formula; system; theory; remark; Hirshfeld charge on Ge [e]; Hirshfeld spin population ρ_spin(Ge)
gaseous Ge(dmae)2⁻; doublet, rearranged, anion of: bis(2-dimethylaminoethoxo)germanium; ωB97X-D3(BJ); the ion is at best metastable; -0.12; 0.78